The (1 2 0) face of Gd2WO6 [P212121] (terminated by a half layer of O over a half layer of O and O, from the bulk band edges) was studied in r²SCAN, where its IP equals 7.02 eV.
The (100) surface of cubic LaAlO3 [Pm-3m] (ending in half a plane of LaO over AlO2, from the bulk band edges) was studied in r²SCAN, where its IP equals 4.17 eV.
The (0 0 1) face of NdCuW2O8 [P-1] (terminated by a half layer of Cu over O, from the bulk band edges) was studied in r²SCAN (remark: 4f levels left out), where its IP equals 6.23 eV.
Within r²SCAN, the (11-20) face of 10H-carborundum [P3m1] (terminated by SiC over SiC, from the bulk band edges) is found to have an IP of 6.10 eV. As measured, SiC (phase not stated) has an ionisation energy of 6.46 eV (p-type; sum of electron affinity and band gap).
The (1 0 1) face of Ag3CuIn4Te8 [P-4] (terminated by 2 Te over 2 In, from the bulk band edges) was studied in r2SCAN+rVV10, where its IP equals 5.13 eV.
The (1 0 0) face of alpha-zinc metaphosphate (terminated by a half layer of Zn over O, from the bulk band edges) was studied in r²SCAN, where its IP equals 7.13 eV.
The (1 0 0) face of BaSn2O2(OH)2 [P21/m] (terminated by O over H, from the bulk band edges) was studied in r2SCAN+rVV10, where its IP equals 5.41 eV.
The (1 1 2) face of ordered Cd0.5Zn0.5Te [P-4m2] (terminated by Te over CdZn, from the bulk band edges) was studied in HSE06, where its IP equals 5.63 eV.